DFT results

FeMn<sub>3</sub>Sc<sub>2</sub> [Cmcm, #63]
functional: DFT-r2SCAN
remark: metallic, and in good metals electrons carry most of the heat
Pugh ratio (K/G): 1.28
longitudinal sound velocity: 5.39 km s⁻¹
shear sound velocity: 3.34 km s⁻¹
average speed of sound: 3.68 km s⁻¹
θ<sub>D</sub>: 435 K
theoretical minimum κ<sub>L</sub>: 1.1 W m-1 K-1

CrMn<sub>2</sub>Se<sub>4</sub> [P-1, #2]
functional: DFT-r2SCAN
remark: metallic, and in good metals electrons carry most of the heat
Pugh ratio (K/G): 1.75
longitudinal sound velocity: 4.24 km s⁻¹
shear sound velocity: 2.42 km s⁻¹
average speed of sound: 2.69 km s⁻¹
θ<sub>D</sub>: 294 K
theoretical minimum κ<sub>L</sub>: 0.68 W m-1 K-1

ZnCuRhNi [F-43m, #216]
functional: DFT-r2SCAN
remark: metallic, and in good metals electrons carry most of the heat
Pugh ratio (K/G): 3.45
longitudinal sound velocity: 5.15 km s⁻¹
shear sound velocity: 2.35 km s⁻¹
average speed of sound: 2.65 km s⁻¹
θ<sub>D</sub>: 343 K
theoretical minimum κ<sub>L</sub>: 1.0 W m-1 K-1

In<sub>6</sub>MgCa<sub>2</sub> [P-3m1, #164]
functional: DFT-r2SCAN
remark: metallic, and in good metals electrons carry most of the heat
Pugh ratio (K/G): 3.04
longitudinal sound velocity: 3.37 km s⁻¹
shear sound velocity: 1.61 km s⁻¹
average speed of sound: 1.81 km s⁻¹
θ<sub>D</sub>: 181 K
theoretical minimum κ<sub>L</sub>: 0.41 W m-1 K-1